{"formula": "adsorbed CH2OH on ZrSi2(021) (axes c < a < b) with Si termination", "xc": "RPBE//rev-vdW-DF2", "remark": "the same calculation in rev-vdW-DF2 missed its lab check", "formation energy relative to CH4(g), H2O(g) and H2(g) [eV]": 1.07}
{"formula": "amorphous gallium zinc oxide with an atomic Ga:Zn ratio of 1:1", "case": "Zn atom (bonded to 4 O; 3.84 Å from the defect) at an O vacancy (charge +2; the missing O was bonded to 3 Ga; nearest metals Ga at 1.8 Å, Ga at 1.8 Å, Ga at 2.3 Å, Zn at 3.3 Å and Zn at 3.4 Å)", "xc": "LAK on r2SCAN geometries", "remark": "such values missed their lab check; a learned potential made the glass; includes a lasting rearrangement of the glass", "⁶⁷Zn quadrupole coupling constant (C_Q) [MHz]": 30.1}
{"formula": "aqueous cleavage of the Si-Si bond of Si(OSiH3)2(SiH3)-SiH3 (a cluster model of silicon under its native oxide) by F⁻", "case": "3 additional explicit H₂O, etchant at 1 mol L⁻¹, associative reaction path", "xc": "B3LYP-D4/C-PCM", "remark": "this method missed its lab check; B3LYP-D4 and ωB97M-V disagree, so the saddle may be misplaced", "Gibbs free energy at 25 °C of the upper point relative to the lower point (points taken from the ωB97M-V barrier) [kJ mol⁻¹]": 91.3}
{"formula": "tetragonal rutile tin(IV) oxide", "case": "vanadium at the tin position, lowest-energy configuration for each charge state", "xc": "HSE06", "remark": "not checked against measurements", "lowest eigenvalue of the elastic dipole tensor in charge state +1, with the Fermi level at the VBM (positive for lattice expansion) [eV]": -13.8, "middle eigenvalue of the elastic dipole tensor, charge state +1, E_F at the valence band maximum (positive for lattice expansion) [eV]": -13.6, "P_1 in the +1 charge state for E_F = E_v (elastic dipole principal values ordered P_1 ≥ P_2 ≥ P_3, positive for dilatation of the crystal) [eV]": -5.2}